Simulation summary

- anatase-phase TiO₂/SnO₂ superlattice with (001) interfaces, 3 and 1 cation planes in turn, stress-free: DFT (LDA) (remark: not checked against measurements) energy relative to 0.75 anatase TiO2 + 0.25 rutile SnO2 133.0 meV per formula unit